We ran HSE06-D3(BJ) on r2SCAN+rVV10 geometries on a vdW bilayer of In2S3 with α-In2Se3-type layers stacked AbBcA BaCcB and their four-coordinate sides pointing away from each other (out-of-plane pressure of 2 GPa, stacking labeled bottom to top, anions in uppercase) (remark: not checked against measurements; a layer's own planes slip at some shifts, so it may keep its form only by symmetry) and found that its electrostatic potential of the top vacuum region relative to the bottom one is -8.2 mV.
When a bilayer of HfSSe (S-Hf-Se from the bottom) on GaSe in AbbA BcA stacking (sites lettered from the bottom, anions in capitals, strained to a common lattice) is calculated with rev-vdW-DF2 (remark: not checked against measurements), the electrostatic potential of the top vacuum region relative to the bottom one is -55.9 mV, the interlayer shear mode frequency in the rigid-layer approximation is 13.4 cm^-1 and the rigid-layer breathing mode frequency is 27.5 cm^-1.
We ran rev-vdW-DF2 on monolayer AlSe (GaSe type) on monolayer HfSe2, parallel-stacked, AbC BccB (stacking listed bottom to top, anions in uppercase, layers strained to a common in-plane lattice constant) (remark: not checked against measurements) and found that its electrostatic potential of the top vacuum region relative to the bottom one is 31.7 mV, its interlayer shear mode frequency in the rigid-layer approximation is 11.4 cm^-1 and its rigid-layer breathing mode frequency is 29.0 cm^-1.
We ran rev-vdW-DF2 on SnSSe/SnSe2 heterobilayer (top/bottom) in AbC/BaC stacking, upper layer Se-Sn-S bottom to top (stacking listed bottom to top, anions in uppercase, layers strained to a common in-plane lattice constant) (remark: not checked against measurements) and found that its electrostatic potential of the top vacuum region relative to the bottom one is -354.1 mV, its interlayer shear mode frequency in the rigid-layer approximation is 18.1 cm^-1 and its rigid-layer breathing mode frequency is 27.8 cm^-1.
When a BP–WSSe bilayer in AbA Ba stacking, with BP on the Se face of WSSe (S-W-Se from the bottom) (stacking listed bottom to top, anions in uppercase, layers strained to a common in-plane lattice constant) is calculated with optB86b-vdW (remark: not checked against measurements), the electrostatic potential of the top vacuum region relative to the bottom one is 784.0 mV, the interlayer shear mode frequency in the rigid-layer approximation is 12.5 cm^-1 and the rigid-layer breathing mode frequency is 51.9 cm^-1.
We ran rev-vdW-DF2 on a bilayer of GaSe-type GaInS2 (S-Ga-In-S from the bottom) on PtSe2 in AbC CaaC stacking (stacking listed bottom to top, anions in uppercase, layers strained to a common in-plane lattice constant) (remark: not checked against measurements) and found that its electrostatic potential of the top vacuum region relative to the bottom one is -269.1 mV.
When a PtSSe (Se-Pt-S from the bottom) on GaS bilayer in AbbA BaC stacking (stacking listed bottom to top, anions in uppercase, layers strained to a common in-plane lattice constant) is calculated with optB86b-vdW (remark: not checked against measurements), the electrostatic potential of the top vacuum region relative to the bottom one is -783.4 mV, the interlayer shear mode frequency in the rigid-layer approximation is 14.5 cm^-1 and the rigid-layer breathing mode frequency is 28.8 cm^-1.